Calculated properties

Formula  Method  Result
adsorbed HCHO on Si-terminated tetragonal MoSi₂(112)  rev-vdW-DF2  shortest bond from adsorbate C to surface Si 1.94 Å; shortest bond from adsorbate O to surface Si 1.70 Å; C-H bond length within the adsorbate 1.10 Å; C-O bond length within the adsorbate 1.45 Å
ring fragment cyclo[CH₂CH₂CH₂CHCH] bound to the Si-terminated (111) surface of C54-type TiSi₂  rev-vdW-DF2  shortest bond from adsorbate C to surface Si 1.98 Å; shortest bond from adsorbate C to surface Ti 2.54 Å; longest C-C bond length within the adsorbate 1.56 Å